Simulation summary

MS2 run on orthorhombic HfTi2Ni4Sb4 [Ama2], constrained to the HfTi2Pt4Sb4 lattice finished: calculated band gap = 0.53 eV
RS-DDH run on orthorhombic Zn2CdSe3 [Cmc21] finished: calculated band gap = 2.13 eV
DFT-LDA run on monoclinic Cu3POSe3 [Cm] (remark: doubtful: the gap is so narrow that the bands may be crossed or inverted) finished: calculated band gap = 0.11 eV
HISS run on monoclinic CdHg4Se3Te2 [Cm] finished: calculated band gap = 0.39 eV